crystal; symmetry; theory; result
Sc3PdN; Pm-3m, cubic; r2SCAN meta-GGA; "Vzz(Sc) -7.45 ×10²¹ V/m²; ηQ(Sc) 0.00; abs(CQ) for Sc 39.6 MHz; frequency of the uppermost Sc NQR line 8.49 MHz; Vzz(Pd) 0.00 ×10²¹ V/m²; Vzz(N) 0.00 ×10²¹ V/m²"
Na2FeIO6; P2_1/c, monoclinic; r2SCAN meta-GGA; "average Na Bader charge 0.89 e; average Fe Bader charge 1.94 e; average I Bader charge 3.66 e; average O Bader charge -1.23 e"